W substituting for Rh at the Σ3 (111)[1-10] symmetric tilt grain boundary in CsCl-type RhAl, one solute atom per 0.61 nm²; RPBE (remark: not checked against measurements; the fracture surfaces are metastable); free-surface minus interface segregation energy per solute atom (Rice-Wang, negative = embrittling), with the most stable site on either fracture surface: 0.21 eV
3-atom In nucleus on H-terminated Si(111) (1 H per top Si), most stable configuration found, no reaction with the surface; GGA-PBEsol (remark: the same calculation in r2SCAN+rVV10 missed its lab check; rests on an intact structure that is metastable against reacting with the surface); binding energy per atom relative to isolated adatoms (positive = bound): 0.34 eV; energy cost of splitting off one atom as an isolated adatom: 0.77 eV; average binding energy per atom of the supported cluster, free-atom reference (positive = bound): 1.43 eV
cubic BAs (F-43m), In on B's site, neutral; HSE (remark: from a small supercell, whose images affect the defect strongly); diagonal element of the isotropic on-site force-constant matrix of In: 18.3 eV/Å²
amorphous In-Ga-Zn oxide (In:Ga:Zn = 4:1:1), H atom (neighbours Zn at 1.70 Å (which has 4 O); nearest O at 2.25 and 2.33 Å) with the most spin in its sphere at interstitial H (charge 0; as H on metal; nearest metals Zn at 1.7 Å, In at 2.5 Å, In at 2.7 Å, Zn at 2.9 Å and In at 3.1 Å); HSE06 on r²SCAN geometries (remark: a learned potential made the glass; the structure isn't a minimum in HSE06; this form is never the stable one in HSE06); ¹H isotropic hyperfine coupling constant: 969 MHz; weakest principal hyperfine coupling to the hydrogen-1 nucleus: 968 MHz; principal value of A(¹H) with the second-largest magnitude: 969 MHz; ¹H HFCC (largest-magnitude principal component): 971 MHz
an adatom of In on free-standing monolayer 1T-SnS2; HSE (remark: such sites, shapes and spins missed their lab check); In atom height h relative to the outer atomic plane of the sheet at charge +1: 2.21 Å; Q_B(In) at q = +1: 0.78 e; overall spin moment when the charge is -1: 0.0 μ_B; In–S bond length to the nearest neighbor (q = -1): 2.92 Å; In atom height h relative to the outer atomic plane of the sheet at charge -1: 1.93 Å; Q_B(In) at q = -1: 0.69 e
the gas-phase abstraction TiCpCl3 + H → TiCpCl2 + HCl; ωB97X-D3(BJ); first product's Hirshfeld charge on titanium: 0.36 e; interatomic distance R(H-Cl) of the newly created bond in the second product: 1.28 Å; second-product Mayer bond order for the newly created H–Cl bond: 0.99
S at the Σ5 (210)[001] symmetric tilt grain boundary of Rh (fcc), interstitial segregant, 3.1 atoms/nm² of boundary; r²SCAN + Landauer transport (remark: this method missed its lab check on pure metals' clean boundaries; the solute changed the boundary's structure; may not be converged); additional specific resistance due to the solute: 0.132 fΩ m²; RA: 0.441 fΩ m²; mean electron reflectivity: 50.9 %; Landauer conductance divided by cross-sectional area: 1.155 ×10¹⁵ S/m²
InGaZnO4 (amorphous, low density, 5.53 g/cm³), O atom (bonded to 2 In, 1 Ga and 1 Zn; 3.49 Å from the defect) at interstitial H (charge +1; as a hydroxyl; nearest metals In at 2.5 Å, Zn at 2.6 Å, Zn at 2.8 Å, Ga at 2.9 Å and Zn at 3.2 Å); r²SCAN (remark: such values missed their lab check; a learned potential made the glass); ¹⁷O quadrupole coupling constant (C_Q): -2.24 MHz; EFG tensor asymmetry: 0.69
rutile TiO2, (101) film clamped to the lattice of RuO2, space group P21/c; GGA-PBEsol (remark: not checked against measurements); lowest optical phonon frequency ω(Γ) for the 24-atom cell with no LO-TO correction: 40 cm^-1; Gamma-point frequency of the top optical branch (24-atom cell, nonanalytic term omitted): 816 cm^-1
amorphous In-Ga-Zn oxide (In:Ga:Zn = 2:1:1), O atom (bonded to 2 In and 1 Ga at 1.80 to 2.19 Å), defect-free, quenched sample 7; LAK on r²SCAN geometries (remark: such values missed their lab check; a learned potential made the glass); ¹⁷O quadrupole coupling constant (C_Q): 5.30 MHz
nitrided SiO2 on Si0.75Ge0.25(110) strained to Si, O atom (bonded to 2 Si at 1.59 to 1.60 Å with an angle of 147°; 5.8 Å into the amorphous SiO2 from the interface) in a stack; PBEsol ΔSCF on HSE06 geometries (remark: atoms' shifts narrowly missed their lab check; one small model of the interface); O 1s core-electron binding energy shift (ΔCEBE), with the a-SiO2 interior average set to zero: -0.05 eV; initial-state (IS) term of the O 1s core-level shift (CLS) with the mean line inside the amorphous SiO2 taken as zero: -0.24 eV; final-state contribution to the O 1s core-level shift relative to the mean line inside the amorphous SiO2: 0.19 eV
Cu3Au-type HfIr3; r²SCAN (remark: not checked against measurements); resistivity–mean free path product, constant-λ approximation: 8.44 ×10⁻¹⁶ Ω m²